DFT results

Within r2SCAN+rVV10, atomic Cl adsorbed on AlN(10-10), with one F on each top Al and one H on each top N (coverage 1.08 per nm²) is found to have a Q_Bader(adsorbate), net of 0.01 e, a vacuum level shift upon adsorption of -0.11 eV and an absolute Hirshfeld spin moment of the adsorbate of 0.96 μB.
atomic B adsorbed on Si-terminated MnP-type RhSi(011) (axes b < a < c) was studied in rev-vdW-DF2, where its adsorbate net charge from Bader charge analysis equals -1.02 e, its adsorption-induced work function change at a coverage of one adsorbate per 1.58 nm² equals 0.12 eV and its largest harmonic frequency of the adsorbed species equals 720 cm⁻¹.